Q: What does TASK give for V_O near the orthorhombic HfO2(100)/amorphous Al2O3 interface (0.1 Å into the amorphous Al2O3 from interface 2, at a site bonded to 2 Al + 2 Hf) (remark: one site in one model; a lower structure may be missing; the same calculation in HSE06 missed its lab check)?
A: The ε(+2/0) above the valence band of orthorhombic-phase HfO2 is 3.98 eV.

Q: What does HSE06 ΔSCF on r2SCAN geometries give for La on Sr's site next to a vacancy of O in tetragonal SrTiO3 [I4/mcm] (charge +3, on the O site with 2 Ti at 1.96 Å and 4 Sr at 2.67 to 2.85 Å, atom: Sr with 12 O at 2.62 to 3.07 Å, 4.8 Å from the defect) (remark: such values missed their lab check, which had only other elements)?
A: The binding-energy shift of the Sr 3d photoemission peak from its position in the defect-free material is 0.08 eV.

Task: estimate the transition-state theory with Eckart tunneling on PW6B95-D3(BJ)//ωB97X-D3(BJ) result for the gas-phase protolysis Ru(CH3)Cp(CO)2 + HCOOH → Ru(HCOO)Cp(CO)2 + CH4 (remark: the same calculation in ωB97M-V missed its lab check on rates; one step's saddle wasn't found in DFT).
Answer: log₁₀ of the rate coefficient in cm³ molecule⁻¹ s⁻¹ at 100 °C in the high-pressure limit -29.9, log₁₀ of the rate coefficient in cm³ molecule⁻¹ s⁻¹ at 200 °C in the high-pressure limit -26.7, log₁₀ of the rate coefficient in cm³ molecule⁻¹ s⁻¹ at 300 °C in the high-pressure limit -24.5 and log₁₀ of the rate coefficient in cm³ molecule⁻¹ s⁻¹ at 400 °C in the high-pressure limit -23.0

Q: What does transition-state theory with Eckart tunneling on ωB97M-V//ωB97X-D3(BJ) give for the vapor-phase oxidative addition (OA) step RuCl4 + HI → RuHCl4I (remark: this method missed its lab check on rates; a ground state's spin is unsure; spin-contaminated; needs a change of spin, so may be far slower; a far lower saddle may exist; may be far slower at low pressure; a path in another spin may be far faster)?
A: The log_10 Pr (reaction probability per collision, triplet path, HPL, 100 °C) is -23.1, the log_10 Pr (reaction probability per collision, triplet path, HPL, 200 °C) is -18.8, the log_10 Pr (reaction probability per collision, triplet path, HPL, 300 °C) is -16.0 and the log_10 Pr (reaction probability per collision, triplet path, HPL, 400 °C) is -13.9.

Q: What does r2SCAN meta-GGA give for a complex of substitutional Be on the Ga site and substitutional Ti on the Ga site in β-Ga2O3 (in its lowest form at each charge) (remark: the supercell may bias an open shell's anisotropy; not checked against measurements)?
A: The ∂E^f/∂ε_biax, (001) plane, tensile ε > 0, q = -1, EF = VBM is 34 meV/% and the rate of change of formation energy with axial tensile strain, stress applied along [100] only, charge -1, electron chemical potential at the valence band maximum is 2 meV/%.

Q: What does RPBE on r2SCAN+rVV10 geometries give for a ferroelectric Pca2_1 ZrO2(001) film sandwiched between Pt(110) electrodes under short-circuit conditions (8 cation planes thick, fcc Pt strained to fit the film, abrupt single-domain model, polarization counted from cubic fluorite, polarized from bottom to top, with one O moved from the film's outermost layer into the electrode at the top interface, one per 80 Å², neutral cell) (remark: the same calculation in r2SCAN+rVV10 missed its lab check; the electrode is strained by up to 5.3%; an electrode reconstructed; the defect may be spread over several sites; includes a change in the film far from the defect)?
A: The energy to transfer that O atom into the electrode is 3.15 eV.

Task: estimate the rev-vdW-DF2 result for the band of the skeletal bend at Ru bonded to C and 9 Ru (mixed with the skeletal bend at CH2 bonded to C and three Ru; antisymmetric Ru-C stretch of CH2 bonded to C and three Ru; one mode per cell) at the reacting site before the step Et* → CH2=CH2* + H* (earlier: Et is adsorbed alone) on clean (0001) surface of ruthenium (1.0 nm² cell) (remark: not checked against measurements).
Answer: infrared band strength per cell for out-of-plane polarisation 0.0 km/mol

Task: estimate the LDA on r2SCAN+rVV10 geometries result for an isolated slab with 5 metal-atom layers built from bulk P42/nmc ZrO2 in the (100) orientation (indexed on a 3.6 × 3.6 × 5.2 Å cell, bare) (remark: not checked against measurements; it may have no barrier to the lower form; only metastable).
Answer: γ_surf (mean of both faces) 1.74 J/m², energy with respect to the bulk monoclinic (P21/c) phase 867.7 meV per cation and magnitude of the vacuum-level step across the film 0.00 eV

Q: What does r2SCAN molecular dynamics give for a primary knock-on antimony atom in cubic GaSb [F-43m] (bonded to 4 Ga, 144-atom cell at 0 K, kicked about 3° off [111], 68° from pointing at a bonded neighbour, on a line that passes 2.3 Å from the Ga atom 4.5 Å ahead) (remark: not checked against measurements; from the kinematics of one head-on collision with a free atom)?
A: The kinematic threshold energy Eth of incident Xe ions for any lasting lattice damage is 11.4 eV and the minimum incident electron energy to transfer the threshold displacement energy (any surviving defect) is 442 keV.

Task: estimate the PW6B95-D3(BJ)//ωB97X-D3(BJ) result for the reaction of TiBr4 with CH3SH to form Ti(CH3S)Br3 and HBr in the gas phase (remark: the same calculation in ωB97M-V missed its lab check on activation energies).
Answer: activation enthalpy ΔH‡ at 298 K for the singlet pathway from isolated reactants 67.9 kJ mol⁻¹

Q: What does rev-vdW-DF2//r2SCAN+rVV10 give for the reaction O-H* + AlMe3 → O-AlMe2* + CH4 (first ligand exchange) on wurtzite ZnO(10-10) with a hydroxylated surface: terminal OH 3.0 nm⁻², bridging OH 3.0 nm⁻², H2O 3.0 nm⁻² (1.34 nm² cell) (remark: r2SCAN+rVV10 missed its lab check on barriers)?
A: The activation energy from the adsorbed state is 0.46 eV, the apparent activation energy (TS relative to the separated reactants) is -0.82 eV and the Eb,rev referenced to the adsorbed products is 2.21 eV.

Q: What does HSE06 hybrid DFT give for substitutional Mn on the Ce site in ceria (CeO2) [Fm-3m] (remark: less sure for a partly filled d or f shell; r2SCAN misplaces the host's 4f levels; the carriers may be the host's own; a charge may not be stable; the host's gap may be too narrow; this method missed its lab check)?
A: The transition level (−/3−) above Ev is 2.92 eV and the transition level (−/3−) below Ec is 0.70 eV.

Task: estimate the rev-vdW-DF2 result for the band of the C-H stretch of CH3 bonded to two Rh (the higher in wavenumber of 2 such; one mode per cell) at the reacting site before the step Me* + H* → CH4 (earlier: CH4 dissociates at a bond to H) on clean (111) surface of rhodium (1.0 nm² cell) (remark: not checked against measurements).
Answer: infrared band strength per cell for out-of-plane polarisation 0.9 km/mol

Q: What does rev-vdW-DF2 give for the band of the C-C stretch of CH3 bonded to C (one mode per cell) at the reacting site after the step O-MoCl4* + AlEt3 → O-MoEtCl3* + AlEt2Cl (earlier: MoCl5 binds at O-H and loses Cl as HCl) on (101) surface of α-cristobalite SiO2 with 4.9 Q³ silanols/nm² (1.6 nm² cell) (remark: the product may have lower forms)?
A: The average length of the stretching bonds is 1.529 Å.

Q: What does r2SCAN meta-GGA give for a Zn atom (bonded to 4 O; 3.18 Å from the defect) at an O vacancy (charge 0; the missing O was bonded to 2 Ga and 1 Zn; nearest metals Zn at 1.5 Å, Ga at 1.9 Å, Ga at 2.4 Å, Zn at 3.2 Å and Zn at 3.4 Å) in amorphous Ga-Zn mixed oxide with a molar Ga-to-Zn ratio of 1:2 (remark: such values missed their lab check; a learned potential made the glass)?
A: The ⁶⁷Zn NMR quadrupolar coupling parameter C_Q is 34.5 MHz and the quadrupole asymmetry parameter η is 0.16.

Q: What does G0W0@ωB97X-D3(BJ)//ωB97X-D3(BJ) give for gaseous Pt(OAc) (name: (acetato)platinum) (remark: not checked against measurements)?
A: The binding energy of occupied level 1, counted from the highest, with levels of like energy grouped is 8.6 eV, the binding energy of occupied level 2, counted from the highest, with levels of like energy grouped is 8.7 eV, the binding energy of occupied level 3, counted from the highest, with levels of like energy grouped is 8.8 eV, the binding energy of occupied level 4, counted from the highest, with levels of like energy grouped is 9.1 eV, the binding energy of occupied level 5, counted from the highest, with levels of like energy grouped is 9.3 eV and the binding energy of occupied level 6, counted from the highest, with levels of like energy grouped is 9.5 eV.

Q: What does r2SCAN meta-GGA give for Nb on Ru's site in amorphous Ru46W28N26 (mean over sites) (remark: not checked against measurements; a learned potential made the glass; only 1 site gave a value; sites were chosen for an easy hop of the host's atom)?
A: The binding energy to a neighboring Ru vacancy (positive = attractive) is 0.29 eV and the activation energy of the vacancy hop relative to that of Ru itself (difference in barriers minus vacancy binding) is -1.19 eV.

Task: estimate the G0W0@ωB97X-D3(BJ)//ωB97X-D3(BJ) result for gaseous MePO3H2 (name: methylphosphonic acid) (remark: not checked against measurements).
Answer: binding energy of occupied level 11, counted from the highest, with levels of like energy grouped 20.9 eV, binding energy of occupied level 12, counted from the highest, with levels of like energy grouped 24.3 eV, binding energy of occupied level 13, counted from the highest, with levels of like energy grouped 30.1 eV, binding energy of occupied level 14, counted from the highest, with levels of like energy grouped 32.5 eV and binding energy of occupied level 15, counted from the highest, with levels of like energy grouped 33.7 eV

Q: What does ωB97M-V/SMD//B3LYP-D4 give for the reaction SiF3-SiH(SiH3)2 + OH⁻ (Si-Si cleavage, aqueous, Si cluster model) (3 further explicit waters, etchant at 1 mol/L, associative path) (remark: this method missed its lab check; the change with temperature is unreliable)?
A: The overall free-energy barrier ΔG‡ (80 °C, largest climb from the reactants or any earlier minimum) is 54.4 kJ mol⁻¹ and the log10 of the Eyring rate constant per bond (s⁻¹) at 80 °C and 1 M etchant is 4.8.

Task: estimate the r2SCAN meta-GGA result for an O atom (bonded to 1 In and 2 Ga at 1.84 to 2.10 Å) in amorphous In-Ga mixed oxide with a molar In-to-Ga ratio of 1:1 (defect-free, quenched sample 7) (remark: such values missed their lab check; a learned potential made the glass).
Answer: nuclear quadrupole coupling constant C_Q of ¹⁷O 4.69 MHz and quadrupole asymmetry parameter η 0.27

Task: estimate the RPBE ΔSCF on r2SCAN+rVV10 geometries result for a C atom (bonded to H and 2 C, and to 3 Mo of the surface; one of 2 alike) of intact adsorbed NiCp2 on clean (110) surface of molybdenum (coverage 0.89 per nm²) (remark: its lab check passed, but had no case like this; partly dissociated, with a bond stretched by over 18%; at best metastable, as a reacted form is lower).
Answer: C 1s core-level binding energy (CLBE, Fermi-level reference, aligned to one measured peak) 284.48 eV

Q: What does ωB97X-D3(BJ) give for the reactant complex of the gas-phase ligand exchange Ti(CH3)2CpCl + Al(CH3)3 → Ti(CH3)3Cp + Al(CH3)2Cl (singlet)?
A: The S − ΣS(free reactants) at 298 K, 1 bar is -167.8 J/(mol K) and the Hirshfeld charge of the first reactant fragment is 0.26 e.

Q: What does HSE06 hybrid DFT give for a near-interface V_C at SiO2/4H-SiC(1-100) (5.6 Å into the 4H-SiC from interface 2, at a site bonded to 4 Si) (remark: one site in one model; this method missed its lab check)?
A: The isotropic HFCC (29Si) of the atom with the largest spin population, charge state +1 is -175.4 MHz.

Q: What does HSE06 on r2SCAN geometries give for an In atom (bonded to 6 O at 2.07 to 2.39 Å) in amorphous In-Zn oxide (In:Zn = 1:1) (defect-free, quenched sample 7) (remark: such values missed their lab check, which had only other elements; a learned potential made the glass)?
A: The ¹¹⁵In quadrupolar coupling constant C_Q is 179 MHz.

Q: What does r2SCAN molecular dynamics give for the recoil ejection of Cu from the surface of initially bare Cu(111), then modified (added O: 13.7 per nm²) (kick along the outward normal to the Cu atom, which has 4 Cu-Cu and 2 Cu-O bonds to the surface and lies 0.93 Å below the highest atom, 0.66 nm² cell at 0 K, one trajectory after a recoil of 7.974 eV)?
A: The rise in potential energy 97.8 fs into the simulation is 4.88 eV, the rise in potential energy 121.79 fs into the simulation is 5.47 eV, the rise in potential energy 148.79 fs into the simulation is 5.46 eV and the rise in potential energy 175.79 fs into the simulation is 5.59 eV.

Task: estimate the DD-PBE0 on HSE06 geometries result for substitutional Al on the Y site in cubic Y2O3 [Ia-3] (charge +2, spin 1, on the Y site with 6 O at a mean 2.28 Å, about C2 symmetry, nucleus: Y with 6 O at 2.24 to 2.37 Å, 4.96 Å from the atom with the most spin, mean of 2 alike) (remark: the isotropic part lacks core polarization).
Answer: isotropic hyperfine constant a of yttrium-89 -0.36 MHz and anisotropic ⁸⁹Y hyperfine parameter b (A∥ = a + 2b) -0.30 MHz

Task: estimate the r2SCAN+rVV10 on rev-vdW-DF2 geometries result for an ordered monolayer of the alkyne C6H10 (R-C≡CH → RCC* + ½ H2, R = butyl) on (111) face of bare aluminum (3.63 molecules per nm², 1 per cell) (remark: not checked against measurements).
Answer: WF of the uncoated surface 4.17 eV

Q: What does HSE06 (partly with r2SCAN force constants) + T-matrix and Boltzmann transport give for substitutional B on the Zn site in rhombohedral ZnInGaO4 [R3m] (ordered model, charge +1, no free-carrier scattering, 1e20 defects/cm³) (remark: the same calculation in r2SCAN missed its lab check on dopants that give free carriers; the real, disordered material conducts heat much less well)?
A: The average phonon-defect scattering rate at 1.5 THz due to the mass difference only is 0.29 ns⁻¹.

Q: What does r2SCAN meta-GGA give for diffusion of the interstitial F along the coincidence interface of tetragonal MoSi2(110) with Ti-terminated TiN(111) (matched at 4:9 surface cells, rotated by 0.1°, TiN strained by 0.9% and 0.6%) (remark: this method missed its lab check; an idealized interface)?
A: The segregation energy referenced to the identical defect in bulk MoSi2 (negative values favor segregation) is -4.12 eV.

Q: What does r2SCAN with HSE06 band edges give for Co at an interstitial site in cubic Al8SbAs7 [F-43m] (an ordered alloy, in the growth that favours it most, with chemical potentials relative to the elements of -0.55 eV for Co) (remark: a lower state may be missing; not checked against measurements)?
A: The energy of formation for net charge +1 with the electron chemical potential at the VBM is 1.11 eV, the energy of formation for net charge 0 with the electron chemical potential at the VBM is 2.71 eV, the energy of formation for net charge -1 with the electron chemical potential at the VBM is 4.39 eV and the defect formation energy with EF halfway between the VBM and CBM is 1.94 eV.

Task: estimate the r2SCAN on HSE06 geometries result for a complex of substitutional Ti on the Hf site and substitutional Zr on the Hf site in orthorhombic HfO2 [Pca21] (charge -2, spin 1, about C1 symmetry, nucleus: O with 1 Zr at 2.03 Å, 1 Hf at 2.04 Å and 1 Ti at 2.15 Å, 2.15 Å from the atom with the most spin) (remark: the electron may be partly the host's own; in a test radical the isotropic part was over 25% off the all-electron value).
Answer: isotropic hyperfine interaction with the oxygen-17 nucleus 2.16 MHz and ¹⁷O anisotropic HFCC A_aniso (A∥ = A_iso + 2A_aniso) -0.34 MHz

Q: What does HSE06 (partly with r2SCAN force constants) + T-matrix give for B at an interstitial site in diamond-cubic Ge (charge +1) (remark: not checked against measurements; from a small supercell, whose images affect the defect strongly)?
A: The first (lowest) phonon-scattering resonance frequency, from phase shifts, whether sharp or broad is 2.6 THz.